DFT results

HSE06 predicts that a tantalum atom occupying a silicon lattice site (Ta_{Si}) in beta-Si3N4 in P63/m (remark: this method missed its lab check on levels) has an emission FWHM at 300 K for hole capture in charge state 0 of 0.66 eV.